First-principles data

Formula  Space group  Method  Result
Y₃P₂Se  P-3m1, #164  DFT (r2SCAN)  spectral reflectance R(λ) at 450 nm 28 %; spectral reflectance R(λ) at 550 nm 25 %; spectral reflectance R(λ) at 633 nm 18 %; spectral reflectance R(λ) at 650 nm 16 %
C₁₈H₁₂Dy₂O₁₄  P-1, #2  r2SCAN+rVV10  formation energy -0.99 eV per atom
InZnYTe₃  Cmcm, #63  r2SCAN+rVV10  Te 5s electron count per atom (filled states) 1.8; mean energy of the filled tellurium 5s states measured from the valence band edge -11.16 eV; Te 5p electron count per atom (filled states) 4.6; mean energy of the filled tellurium 5p states measured from the valence band edge -2.56 eV
Ga₂In₂AgMg₅  P4/mbm, #127  DFT (r2SCAN)  unscreened plasma energy of the conduction electrons 5.21 eV; lowest principal unscreened plasma frequency 4.52 eV; lowest plasmon energy 11.65 eV; LSPR quality factor −ε′/ε″ (λ = 633 nm) 1.4; solar absorptance α_s (opaque) 18 %; visible transmittance T_vis at a film thickness of 10 nm 20 %
bismuth fluoride (BiF₃)  Imm2, #44  r2SCAN+rVV10 shifted to the HSE06 gap  direct absorption onset at α = 1 μm⁻¹ 7.05 eV; calculated absorption edge offset above E_g 0.47 eV; direct absorption onset at α = 10 μm⁻¹ 7.10 eV; α_direct at λ = 589 nm 0.00 per μm; ideal PCE at 0.5 μm absorber thickness (direct transitions only) 0.0 %
PuSr₂RbBr₈  P2/m, #10  r2SCAN+rVV10  magnetic polarization J 0.13 T
PaAgRbTe₃  Cmcm, #63  r2SCAN+rVV10  cell volume per atom 34.3 Å³ per atom
Au₄MgSc  C2/m, #12  DFT (r2SCAN)  unscreened plasma energy of the conduction electrons 5.61 eV; lowest principal unscreened plasma frequency 5.34 eV; lowest plasmon energy 10.45 eV; LSPR quality factor −ε′/ε″ (λ = 633 nm) 0.27; solar absorptance α_s (opaque) 42 %; visible transmittance T_vis at a film thickness of 10 nm 33 %